Computed values

crystal & space group & functional & ρ [g/cc] \\
\hline
tetragonal FrAgAt$_{2}$ & P4/nmm & r2SCAN+rVV10 & 6.89 \\